First-principles data

Hf2WS5Te in #156
functional: r²SCAN+rVV10
E_f: -1.23 eV per atom

LiCuAlGaSe4 in #39
functional: r2SCAN
remark: doubtful: it includes the strain energy of another functional's geometry
E_f: -0.90 eV per atom